First-principles data

Q: What does DFT-PBEsol give for Co$_2$NiIn$_3$ in P4/mmm, tetragonal?
A: The DOS within ~0.4 eV of E$_F$ is 0.707 states/eV per atom, the spin polarization P close to the Fermi level is -11.29 % and the largest local magnetic moment (spin contribution) is 0.605 μ_B.

Task: estimate the OFR2 result for C$_{20}$H$_{20}$F$_6$O$_4$PS$_{12}$ in P$\bar{1}$, triclinic (at 1.5 GPa).
Answer: DOS within ~0.4 eV of E$_F$ 0.064 states/eV per atom

Q: What does DFT-r2SCAN give for Pt$_7$Ni$_5$ in Pmm2, orthorhombic (+1% biaxial strain in the (010) plane)?
A: The DOS within ~0.4 eV of E$_F$ is 0.807 states/eV per atom, the spin polarization P close to the Fermi level is -38.68 %, the largest local magnetic moment (spin contribution) is 1.085 μ_B, the strain-induced change in total energy is 3.239 meV atom⁻¹ and the average in-plane stress (σ$_{xx}$ + σ$_{yy}$)/2 (tensile > 0) is 3.861 GPa.

Q: What does DFT-HSE06 give for Co$_3$Pt$_4$Cu$_5$ in P3m1, trigonal (on the lattice of Co3Ag4Cu5) (remark: doubtful: the cell isn't fully relaxed)?
A: The DOS within ~0.4 eV of E$_F$ is 0.412 states/eV per atom, the spin polarization P close to the Fermi level is -24.46 % and the largest local magnetic moment (spin contribution) is 2.297 μ_B.

Task: estimate the N12 result for TiMo$_3$Se$_2$Te$_6$ in P3m1, trigonal.
Answer: DOS within ~0.4 eV of E$_F$ 0.345 states/eV per atom

Task: estimate the MVS result for PdGa5 in I4/mcm (+6.75% shear strain between [110] and [001]).
Answer: DOS within ~0.4 eV of E$_F$ 0.244 states/eV per atom

Q: What does DFT-HSE06 give for Hf$_4$CoNi$_3$Ge$_4$ in I$\bar{4}$2m, tetragonal (+2% biaxial strain in the (001) plane)?
A: The DOS within ~0.4 eV of E$_F$ is 0.329 states/eV per atom.

Q: What does LAK give for lithium vanadium disulfide in C2/m, monoclinic?
A: The DOS within ~0.4 eV of E$_F$ is 0.346 states/eV per atom and the largest local magnetic moment (spin contribution) is 1.656 μ_B.